PBEsol on r2SCAN+rVV10 geometries run on slab model of the cubic HfO2 (111) surface (Fm-3m, free-standing, 5 cation layers), at -1.5% biaxial strain, bare, held to its symmetry (remark: not checked against measurements) finished: ΔE_bulk of the parent crystal at the same strain vs. the strain-free m-phase (P21/c) = 218.0 meV per cation
HSE06 on r2SCAN+rVV10 geometries run on t-Hf0.5Zr0.5O2 (110) slab in vacuum (P42/nmc, 6 cation layers), indexed on a 3.6 × 3.6 × 5.2 Å cell, Hf and Zr in alternate planes, at +3% biaxial strain, bare, held to its symmetry (remark: not checked against measurements) finished: ΔE_bulk of the parent crystal at the same strain vs. the strain-free m-phase (P21/c) = 198.1 meV per cation